DFT results

Within r2SCAN with semicore states, a Ga atom (bonded to 5 O at 1.84 to 2.26 Å) in InGaZnO4 in a low-density amorphous state at 5.53 g/cm³ (quenched structure 8, no defects) (remark: such values missed their lab check; a learned potential made the glass) is found to have a ⁷¹Ga quadrupole coupling constant (C_Q) of -15.3 MHz.